| compound | symmetry | theory | result |
|---|---|---|---|
| C12H12O4 | C2/m | r2SCAN+rVV10 | mean net atomic charge of C from Bader analysis 0.33 e; mean net atomic charge of H from Bader analysis 0.06 e; mean net atomic charge of O from Bader analysis -1.19 e |
| Ba6NiAu3 | P21/c | r2SCAN | mean net atomic charge of Ba from Bader analysis 1.03 e; mean net atomic charge of Ni from Bader analysis -1.52 e; mean net atomic charge of Au from Bader analysis -1.55 e |
| Ag2GeTe3 | Imm2 | r2SCAN+rVV10 | mean net atomic charge of Ag from Bader analysis 0.12 e; mean net atomic charge of Ge from Bader analysis 0.44 e; mean net atomic charge of Te from Bader analysis -0.23 e |
| ScFeSi2 | Cmce | r2SCAN | mean net atomic charge of Sc from Bader analysis 1.50 e; mean net atomic charge of Fe from Bader analysis -0.35 e; mean net atomic charge of Si from Bader analysis -0.58 e |